Compound	Symmetry	System	Method	Lattice parameter along the a axis [Å]	Lattice constant c [Å]	Volumetric mass density [g/cm3]	⟨d$_{NN}$⟩ [Å]	Shortest Ge nearest-neighbour distance [Å]	Largest Ge–ligand distance in the first coordination shell [Å]
Sn$_{2}$GeSi	R3m	+2.4% [11-20] uniaxial strain	GGA-PBE	4.306	21.54	4.794	2.613	2.574	2.686